Computed values

Calculations on the (0001) surface of In (P63/mmc) (19.0 Å film) with WC yield a N(E) within ~0.2 eV of E_F of 0.495 states/eV per atom.

Calculations on ordered Mg0.5Cd0.25Hg0.25I2 (Pm) with PBE+D3(BJ) yield a ρ_calc of 4.788 g cm⁻³, an average nearest-neighbour interatomic distance of 2.768 angstrom, an a of 8.662 angstrom, a b lattice parameter of 4.346 angstrom, a lattice parameter c of 13.40 angstrom and a β angle of the conventional unit cell of 108.8 deg.

With PBEsol, we obtain for a substitutional Sn impurity at the P site (Sn_P) in chalcopyrite-type ZGP (1/16 substitution) an a of 5.444 angstrom, a lattice parameter c of 10.87 angstrom, an average distance from the dopant site to its 4 nearest neighbors of 2.568 angstrom and a volume change per atom of 2.158 %.

With PBE, we obtain for ScMg3 (Pm-3m) a N(E) within ~0.4 eV of E_F of 0.867 states/eV per atom.

With r2SCAN+rVV10, we obtain for the (11-20) surface of CuGaSSe (P3m1) (7.7 Å film) a VBM depth below vacuum of 5.29 eV.

Calculations on a substitutional Cl impurity at the S site (Cl_S) (site 2 of 3) in SnZrS3Se (P3m1) (1/12 substitution) with r2SCAN+D3(BJ) yield a computed largest energy gap near the Fermi level of 1.108 eV and a computed E_gap (HOMO-LUMO) of 0.000 eV.

Calculations on B substituting for C in Si3C (C2/m) (12.5% B) with rSCAN yield a N(E) within ~0.4 eV of E_F of 0.074 states/eV per atom.

With PBE, we obtain for Nb (niobium metal) a N(E) within ~0.2 eV of E_F of 1.472 states/eV per atom and a Fermi-surface average of v_F of 5.771 10⁵ m/s.

Calculations on a two-dimensional (2D) nanosheet of RhTiCl6 (C2) (N = 2 layers) with PBE+D3(BJ) yield a VBM depth below vacuum of 5.38 eV.

With LDA, we obtain for a (110) slab of fcc ruthenium metal (film 13.2 angstroms in thickness) an electron work function of 4.71 eV. In experiments on Ru (P63/mmc), the work function is 4.66 eV.

With PBEsol, we obtain for LaSi2NbO8 (I-4m2) an elastic constant C33 of 434.1 GPa, an elastic constant C44 of 53.17 GPa, a VRH Poisson's ratio of 0.337, an isotropic aggregate V_P of 7.470 km/s, a polycrystalline transverse sound velocity of 3.700 km/s and a θ_D from the mean sound velocity of 543.0 K.

Calculations on the (110) surface of LaNiSi (I41md) (4.4 Å film) with PW91 yield a N(E) within ~0.2 eV of E_F of 0.886 states/eV per atom.

Calculations on a sheet of Sn2ZrPtTe2S2Se4 with r²SCAN (remark: doubtful) yield a VBM depth below vacuum of 5.46 eV.

Calculations on a substitutional Cl impurity at the O site (Cl_O) (site 3 of 5) in TiO2 (titania) (C2) (1/16 substitution) with SevenNet-l3i5 (machine-learned potential) yield a ΔE_sub of 2.04 eV.

With r²SCAN, we obtain for a substitutional Ge impurity at the As site (Ge_As) in Nb3As (Pm-3n) (25% Ge-doped) a N(E) within ~0.4 eV of E_F of 0.799 states/eV per atom.

Calculations on a neutral H interstitial in Mo6InAs (Pm-3) (32-atom cell) with PBE yield a N(E) within ~0.4 eV of E_F of 0.545 states/eV per atom.

Calculations on ordered Li2S0.5Se0.5 (R-3m) with PBE+D4 yield an enthalpy of formation of -1.33 eV/atom.

Calculations on the neutral F interstitial (F_i) in Hf2ZrN4 (Pm) (supercell of 28 atoms) with PBE yield a maximum change in position of a host atom of 0.395 angstrom.

Calculations on a (11-20) slab of Zn2SrSb2 (P-3m1) (film 4.6 angstroms in thickness) with PBEsol yield an electron affinity χ of 3.10 eV.

With SevenNet-0 (machine-learned potential), we obtain for the neutral H interstitial (H_i) in Pt3S2Se4 (P-3m1) (36-atom host supercell, chemical potentials taken from the elemental phases) (remark: doubtful: it includes the strain energy of another functional's geometry) a formation enthalpy of 0.71 eV.

Calculations on a (100) slab of Ti4CN (I-4m2) (film 6.2 angstroms in thickness) with PBEsol yield an E_surf of 2.07 J m-2.

With PBE, we obtain for a (111) slab of Ag (elemental silver) (film 9.6 angstroms in thickness) an E_surf of 0.72 J m-2. As measured, Ag (Fm-3m) has a mean surface energy of 1.1 J/m² (solid-vapour, at the melting point).

Calculations on a (11-20) slab of ordered Cd0.5Hg0.5Se0.5Te0.5 (P3m1) (film 4.5 angstroms in thickness) with PBE (remark: doubtful: it includes the strain energy of another functional's geometry) yield an E_surf of 0.17 J m-2.

With r2SCAN+D3(BJ)-ATM, we obtain for a (11-20) slab of ordered Mg0.25Zn0.75S0.5Se0.5 (P3m1) (film 6.0 angstroms in thickness) a VBM depth below vacuum of 6.23 eV.